* Mg₃Au₈ (C2/m): r2SCAN bare conduction-electron plasma energy E_p 6.78 eV, lowest principal unscreened plasma frequency 6.06 eV, LSPR quality factor −ε′/ε″ (λ = 633 nm) 1.7, absorptance averaged over the solar spectrum in the opaque limit 24 %, fraction of daylight transmitted by a 10-nm-thick film 38 %, width of the hyperbolic frequency range 0.00 eV
* BaMgVF₆ (P3̄1c): r²SCAN+U magnetization 0.25 T
* SbO₂ (Pna2₁), 121Sb Mössbauer spectroscopy: r2SCAN average Mössbauer isomer shift (IS) referenced to InSb 1.09 mm/s
* NaAg₃Cl₆ (Cmmm): r²SCAN+rVV10 minimum silver–chlorine bond distance d_min 2.38 Å, minimum sodium–chlorine bond distance d_min 2.91 Å
* Na₄PaNp₃N₈ (R3̄m): r2SCAN protactinium 6d density of states at the Fermi energy per eV per protactinium atom 0.029, protactinium 5f density of states at the Fermi energy per eV per protactinium atom 0.090, neptunium 6d density of states at the Fermi energy per eV per neptunium atom 0.056, neptunium 5f density of states at the Fermi energy per eV per neptunium atom 0.57, nitrogen 2p density of states at the Fermi energy per eV per nitrogen atom 0.039
* Ba₃UZrS₆ (R3̄c): r²SCAN+rVV10 shifted to the HSE06 gap computed absorption edge offset above E_g 0.25 eV, threshold energy for direct absorption of 10 per micrometer 0.94 eV, absorption coefficient at 589 nm from direct transitions 14 per μm, ideal solar cell efficiency η (thickness L = 0.5 μm, direct absorption) 16.3 %
* Na₂AgInBr₆ (R3): r²SCAN+rVV10 minimum indium–bromine bond distance d_min 2.68 Å, minimum silver–bromine bond distance d_min 2.78 Å, minimum sodium–bromine bond distance d_min 2.88 Å
* ZrPt₂Zn₂ (I4/mmm): r2SCAN Zn–Zn nearest-neighbor distance 2.53 Å, minimum platinum–zinc bond distance d_min 2.63 Å, minimum zirconium–platinum bond distance d_min 2.86 Å
* Ir₃In₂S₂ (R3̄m), 193Ir Mössbauer spectroscopy: r2SCAN Ir isomer shift relative to Ir metal -1.12 mm/s
* RhPt6In (C2/m): r2SCAN cell volume per atom 15.6 Å³ per atom
* La₃Ag₃Ga (C2/m): r2SCAN electronic density of states at the Fermi level N(E_F) 0.87 per eV per atom
* Ti₆CrBi₂ (P6̄2m): r2SCAN N(E_F) with SOC 0.72 per eV per atom